Simulation summary

RhSn2 intermetallic (I4/mcm), (101) facet, film thickness 8.5 Å by r2SCAN+SOC -> electron work function 4.48 eV
Zr4S7Se, iodine substituting for sulfur (site 3 of 3) in a sheet, 1/21 substitution by DFT (LDA) (remark: doubtful) -> electron work function 5.29 eV